PbSnI₆ (R3), ultrathin sheet, number of layers: 1 by PBE+D3 → valence band maximum below the vacuum level 6.11 eV